Calculated properties

r2SCAN+rVV10 gives a (11-21)-oriented surface of B4AsP3 in P3m1 (remark: may be polar) a surface energy per unit area of 1.97 J m-2.
r2SCAN meta-GGA gives a (310)-oriented surface of YIn2(PO4)3 in Imma a surface energy per unit area of 0.91 J m-2.
r2SCAN meta-GGA gives the (31-1) surface of Tl2WO6 in P21/c (remark: perhaps lowered by a distortion) a surface energy per unit area of 0.70 J m-2.
r2SCAN+rVV10 gives the (010) surface of Hg3Cd7F20 in C2/m a surface energy per unit area of 0.76 J m-2.
r2SCAN meta-GGA predicts that a (10-11)-oriented surface of Ta20N19 in R-3m has a surface energy per unit area of 2.98 J m-2.
r2SCAN meta-GGA gives a (11-20)-oriented surface of In2(CN2)3 in R-3c a surface energy per unit area of 0.59 J m-2.
r2SCAN meta-GGA predicts that a (001)-oriented surface of SmNi3Ge3 in I4/mmm (treated as non-magnetic) has a surface energy per unit area of 1.21 J m-2.
r2SCAN meta-GGA predicts that a (10-11)-oriented surface of AlVN2 in P63/mmc (remark: may be polar) has a surface energy per unit area of 2.76 J m-2.
r2SCAN meta-GGA gives a (01-12)-oriented surface of Rh2CuGa4 in R3m a surface energy per unit area of 1.23 J m-2.
r2SCAN meta-GGA predicts that a (20-1)-oriented surface of V3O in C2/m has a surface energy per unit area of 2.46 J m-2.
r2SCAN meta-GGA predicts that a (22-1)-oriented surface of TiWO5 in Cc has a surface energy per unit area of 0.54 J m-2.
r2SCAN meta-GGA predicts that the (0001) surface of YCoSi2 in P63/mmc (no spin) has a surface energy per unit area of 1.75 J m-2.
r2SCAN meta-GGA gives the (0001) surface of NdAl3C3 in P63/mmc a surface energy per unit area of 1.74 J m-2.
r2SCAN meta-GGA predicts that a (110)-oriented surface of wurtzite-stannite copper zinc germanium sulfide in Pmn21 has a surface energy per unit area of 0.34 J m-2.
r2SCAN meta-GGA gives a (0001)-oriented surface of Mg9Hg8Br18 in P-31m a surface energy per unit area of 0.02 J m-2.
r2SCAN meta-GGA gives a (111)-oriented surface of Au2AsP2 in C2/m a surface energy per unit area of 0.72 J m-2.
r2SCAN+rVV10 gives a (131)-oriented surface of CsAgZrTe2S in Cmcm a surface energy per unit area of 0.39 J m-2.
r2SCAN+rVV10 gives the (40-1) surface of Bi3Se2S2 in C2/m a surface energy per unit area of 0.27 J m-2.
r2SCAN+rVV10 predicts that a (01-12)-oriented surface of Cu3ZnRuIr3Te16 in R-3 has a surface energy per unit area of 0.62 J m-2.
r2SCAN meta-GGA predicts that a (103)-oriented surface of SmRh2Ge2 in P4/nmm has a surface energy per unit area of 1.33 J m-2.
r2SCAN+U+rVV10 predicts that a (1-10)-oriented surface of VO[BO2F(OH)] in P-1 (remark: perhaps lowered by a distortion) has a surface energy per unit area of 0.28 J m-2.
r2SCAN meta-GGA gives the (010) surface of Ru5Si4 in Pnma a surface energy per unit area of 2.12 J m-2.
r2SCAN+rVV10 predicts that a (11-20)-oriented surface of Cd3Si2Se6 in P-31c has a surface energy per unit area of 0.54 J m-2.
r2SCAN meta-GGA gives the (110) surface of CaEu2Zn in P4/mmm a surface energy per unit area of 0.59 J m-2.
r2SCAN meta-GGA predicts that a (010)-oriented surface of TaW2Co2NiB3 in P21/c (treated as non-magnetic) has a surface energy per unit area of 3.62 J m-2.
r2SCAN meta-GGA predicts that a (211)-oriented surface of Si3P4 in I-42m (remark: may be polar) has a surface energy per unit area of 0.94 J m-2.
r2SCAN meta-GGA predicts that a (0001)-oriented surface of Zr4SnB2N2 in P-6m2 has a surface energy per unit area of 1.66 J m-2.
r2SCAN meta-GGA gives the (10-13) surface of MgZrS2 in P63/mmc a surface energy per unit area of 1.22 J m-2.
r2SCAN meta-GGA predicts that the (103) surface of CuAl3 in P4/mmm has a surface energy per unit area of 1.08 J m-2.
r2SCAN meta-GGA predicts that the (201) surface of Sr3Ge2 in P4/mbm has a surface energy per unit area of 0.63 J m-2.
r2SCAN+rVV10 gives the (0001) surface of Al2Ti3Se8Br2 in R-3m a surface energy per unit area of 0.09 J m-2.
r2SCAN+rVV10 predicts that the (101) surface of Hg2In4Sn2SeS11 in C2/m has a surface energy per unit area of 0.46 J m-2.